First-principles data

formula	case	functional	remark	single-point removal energy of neutral Cl with no geometry optimization [eV]
(2×1)-reconstructed Si(100) surface with one H per dimer atom, of which 3.4 per nm² are then replaced with Cl	recoil ejection of Cl from the surface, momentum imparted along the outward normal to the topmost atom, Cl, held to the surface by 1 Cl-Si bond, 1.18 nm² surface cell at 0 K	HSE06 on r²SCAN geometries	the same calculation in r2SCAN missed its lab check on differences between elements' cohesive energies	4.12